crystal, space group, theory, result
hexagonal CaLaNi6Pd2B2, "P6/mmm, #191", r2SCAN meta-GGA, volume 13.4 Å³/atom
Mo2CrB2, P4/mbm, r2SCAN meta-GGA, plasma energy 2.84 eV; root-mean-square Fermi velocity 2.72 ×10⁵ m/s; interconnect figure of merit ρλ 18.8 ×10⁻¹⁶ Ω m²; smallest intraband plasma frequency 2.73 eV; maximum plasma energy ħω_p 2.90 eV; ρλ product along the best axis 17.5 ×10⁻¹⁶ Ω m²
tetragonal Ba2Mg3InGe4, "P-4m2, #115", r2SCAN meta-GGA, Ba 5d PDOS at E_F (states/eV/Ba atom) 0.11; In 5s PDOS at E_F (states/eV/In atom) 0.13; In 5p PDOS at E_F (states/eV/In atom) 0.084; Ge 4s PDOS at E_F (states/eV/Ge atom) 0.026; Ge 4p PDOS at E_F (states/eV/Ge atom) 0.19
monoclinic Ni7In3, "C2/m, #12", r2SCAN meta-GGA, volume 13.1 Å³/atom
tetragonal ordered Zr0.2Ti0.8Rh, "P4/mmm, #123", r2SCAN meta-GGA, average Zr Bader charge 1.38 e; average Ti Bader charge 1.47 e; average Rh Bader charge -1.45 e
cubic HfZr3N, "Pm-3m, #221", r2SCAN meta-GGA, mean atoms-in-molecules (AIM) basin volume for Hf 26.8 Å³; mean atoms-in-molecules (AIM) basin volume for Zr 18.3 Å³; mean atoms-in-molecules (AIM) basin volume for N 12.4 Å³
rhombohedral Mo2Fe3Ge, "R-3m, #166", r2SCAN meta-GGA, log-log slope of magnetic moment versus volume 0.99; B 206 GPa
monoclinic ordered AgTe0.5Se0.5S, "Cc, #9", r2SCAN+rVV10, electron effective mass at 6° from [10−1] 0.33 m₀; b-axis electron effective mass 0.42 m₀; electron effective mass at 3° from [101] 1.1 m₀
cubic Sc3MgS, "Pm-3m, #221", r2SCAN meta-GGA, volume 23.1 Å³/atom
BaSrPbMn2Al9O20, P1, r2SCAN+U, net spin moment 0.00 μB per atom
orthorhombic C4H5N2SCl, "Cmcm, #63", r2SCAN+rVV10, electron effective mass along c 4.9 m₀; electron mass parallel to the a-axis 5.4 m₀; b-axis electron effective mass 6.7 m₀
triclinic Bi2MnInO6, "P1, #1", r2SCAN+U, Curie temp. 18 K; mean-field transition temperature T_MF 23 K; paramagnetic Curie–Weiss temperature 23 K; magnon bandwidth 5.3 meV; spin wave stiffness parameter D_sw 15 meV Å²; exchange stiffness parameter 0.18 pJ/m